Formula & Symmetry & System & Theory & Remark & Result \\
\hline
hydroxylated α-cristobalite SiO$_2$(101) (single silanols, 4.9 OH/nm²) & - & band of the antisymmetric Si-C stretch of CH3 bonded to Si (mixed with the rock of CH3 bonded to Si; skeletal bend at Si bonded to two C, N and O; one mode per cell) at the reacting site after the step O-H* + SiMe3(NEt2) → O-SiMe2(NEt2)* + CH4, 1.6 nm² surface cell & rev-vdW-DF2 & not checked against measurements; the product may have lower forms & surface-normal component of the infrared intensity per cell 4.0 km/mol \\
aminated monoclinic HfO2(001), with 3.8 bridging NH2 and 3.8 bridging OH per nm² & - & W atom (in F5W; bonded to 5 F, and to N and O of the surface) of reacted WF6 (split into F5H2NW (with NH2 from the slab, on Hf and O) and F (on Hf)), coverage 0.95 per nm² & r2SCAN+rVV10 & the surface is metastable, as it has a lower form; other products may be lower & shortest W–F bond length 1.85 Å; length of the longest tungsten–fluorine bond 2.10 Å; tungsten–nitrogen bond distance to the surface 1.94 Å; tungsten–oxygen bond distance to the surface 1.99 Å; Δz above the uppermost heavy atom of the adsorbate-free surface 1.7 Å \\
bare Rh(111) & - & C atom (in CH3; bonded to 3 H, and to 3 Rh of the surface) of the adsorbed product of the step Pt(MeCp)Me3 → Pt(MeCp)Me2* + Me*, coverage 1.01 per nm² & RPBE ΔSCF on r2SCAN+rVV10 geometries & its lab check passed, but had no case like this; the product may have lower forms & C 1s core-level binding energy (CLBE, Fermi-level reference, aligned to one measured peak) 284.00 eV \\
Si2Cl6 adsorbed on GaN(0001), with OH on three in four of the top Ga atoms and H2O on the rest & - & coverage 0.95 per nm², intact & r2SCAN+rVV10 & partly dissociated, with a bond stretched by over 18%; the slab has an unscreened polarization field; the surface is metastable, as it has a lower form; at best metastable, as a reacted form is lower in r2SCAN+rVV10; a bond of the surface opens & shortest Si-O bond length between adsorbate and surface 1.60 Å; shortest hydrogen bond donated by surface O-H groups, H···Cl distance 1.97 Å; largest adsorption-induced change in Si-Cl bond length 0.377 Å; largest change in silicon-silicon bond length on adsorption 0.046 Å \\
AlP & F$\bar{4}$3m & Zn substituting for Al at the P core of a 30° Shockley partial, Burgers vector 1/6⟨112⟩, line along ⟨110⟩, glide plane (111), core structure: glide set, with its core atoms paired along the line, one defect per 15.5 Å of line & dielectric-dependent r2SCAN hybrid on r2SCAN geometries & the same calculation in r2SCAN missed its lab check in Si; includes the potential of a charged line, which depends on the cell & defect–dislocation binding energy for q = -1, positive for attraction 0.45 eV \\
first transition state in the aqueous cleavage of the Ge-Ge bond of Ge(GeH3)(OH)2-GeH3 (a cluster model of germanium) by OH⁻ & - & no further explicit waters, etchant at 1 mol/L, associative path; at this point: Ge-O forms and H transfer & ωB97M-V/SMD//B3LYP-D4 & - & WBI of the Ge–Ge bond to the leaving group 0.93; IAO net charge q(Ge) of the central atom 0.94 e; IAO charge on the leaving Ge 0.24 e; Wiberg bond index (WBI) for the incipient Ge–O bond 0.14 \\
non-crystalline silicon oxycarbide containing 9 atom % C but no H (simulation cell Si$_{42}$C$_{10}$O$_{64}$) & - & reaction Si-O + CH3OH → Si-OCH3 + H-O of one molecule with one Si-O bond, for one representative 1.63 Å Si–O bond, attacked Si coordinated by 4 O, leaving O by 2 Si, Si–O–Si angle 134° & PBE0-D3(BJ) on r2SCAN+rVV10 geometries & the same calculation in r2SCAN+rVV10 missed its lab check on reaction energies; the glass is a bond-switching model & E(product) − E(empty glass) − E(free molecule) 0.84 eV \\
single Al adatom on monolayer WSe$_2$ under 1.5% of biaxial tension & - & - & transition-state theory on HSE06//r2SCAN+rVV10 with r2SCAN+rVV10's prefactor & the same calculation in r2SCAN+rVV10 missed its lab check on barriers; the program warned about an electronic state; may depend on the cell and k-mesh & hopping rate per path in the easiest direction at 25 °C 1.8e+09 s⁻¹; hopping rate per path in the easiest direction at 100 °C 1.1e+10 s⁻¹; hopping rate per path in the easiest direction at 250 °C 7.9e+10 s⁻¹; hopping rate per path in the easiest direction at 400 °C 2.4e+11 s⁻¹ \\
O vacancy near the interface of amorphous HfO$_2$ on single-layer WS$_2$ & - & 6.1 Å into the amorphous HfO2 from interface 1, total charge 0, reaction: the O vacancy + H2 → 2 H on its cations & HSE06+D3(BJ) + transition-state theory with a kT/h prefactor & one path at one site in one model; the H2 is bound to the site; not checked against measurements & log10 k_−1 (k_−1 in s⁻¹, reverse step, ZPE-corrected) at 125 °C -7.5; log10 k_−1 (k_−1 in s⁻¹, reverse step, ZPE-corrected) at 400 °C 1.0 \\
clean RuO$_2$(110) & - & ordered monolayer of the carboxylic acid C5H10O2 (R-COOH → RCOO* + H*, R = butyl, H* on a surface anion), packing density 2.55 molecules/nm², 1 per supercell & BEEF-vdW on rev-vdW-DF2 geometries & this kind of calculation missed its lab check; r2SCAN+rVV10's magnetism here may be an artefact; such changes were mostly too negative; without spin, though the layer may be magnetic & work function shift relative to the uncoated surface -0.87 eV \\
breakup of the loosely bound anionic complex SnH$_2$(CO)⁻ into free H⁻ and neutral SnH(CO) in vacuum & - & - & ωB97M-V//ωB97X-D3(BJ) & not checked against measurements & dissociation energy at 0 K 2.65 eV \\
Mn in place of an interfacial Sc atom in the Al$_3$Sc(111)/Ru(0001) coincidence cell & - & solute coverage 1 atom per 0.87 nm², 3:13 coincidence cell, 16.1° rotation, Ru strained 2.7% and 2.7% & RPBE & the same calculation in r2SCAN missed its lab check; an idealized interface, with no sites tried inside the Ru; the conductor would break within itself first & change in Griffith work of interfacial separation per solute atom (Rice-Wang, negative if embrittling), solute on the Al$_3$Sc fracture surface 0.22 eV \\
HCOO on the Ru(0001) surface at a hexafluoroacetylacetonate precoverage of 1.3 nm⁻² & - & 1.59 nm² cell, hfac: hexafluoroacetylacetonate & optB88-vdW//rev-vdW-DF2 & the same calculation in rev-vdW-DF2 missed its lab check on clean surfaces & ΔE$_f$ (vs. H$_2$O(g), CH$_4$(g), H$_2$(g)) 0.39 eV \\
Co substituting for Al at the Σ7 (321)[-111] symmetric tilt grain boundary in CsCl-type NiAl & - & 3.26 solute atoms per nm² & LDA + Landauer transport & the same calculation in r2SCAN missed its lab check on pure metals' clean boundaries; the functionals differ widely on the added resistance; what a magnetic solute adds depends strongly on the functional; may not be converged & Δγ$_{GB}$ (specific resistance change from the clean GB) 0.106 fΩ m²; Sharvin-corrected specific resistance 0.800 fΩ m²; average electron reflection coefficient 45.7 %; Landauer–Büttiker conductance per unit area 0.5709 ×10¹⁵ S/m² \\
the reaction 2 Ni(iPr-dad)2(g) + 3 AlH3(N(CH3)3)(g) → Ni2Al3(s) + 3 N(CH3)3(g) + 32/3 CH3CCH(g) + 19/6 H2(g) + 8 NH3(g) & - & iPr-dad: 1,4-diisopropyl-1,4-diazabutadiene & r2SCAN+rVV10//rev-vdW-DF2 & this method missed its lab check, putting depositions too far uphill & electronic energy change of the reaction, ΔE 17.81 eV; Gibbs free energy change at 200 °C for gaseous reactants and products each at 1 bar 0.99 eV; Gibbs free energy change at 300 °C for gaseous reactants and products each at 1 bar -2.24 eV; Gibbs free energy change at 400 °C for gaseous reactants and products each at 1 bar -5.45 eV \\
CH3O adsorbed on Mo(110) precovered with 1.1 PhMe per nm² & - & supercell area of 1.75 nm² & r2SCAN+rVV10//rev-vdW-DF2 & the same calculation in rev-vdW-DF2 missed its lab check on clean surfaces; the clean surface's cell may differ in width & change in adsorbate binding energy from the clean surface (positive = weakened, negative = strengthened) 0.07 eV \\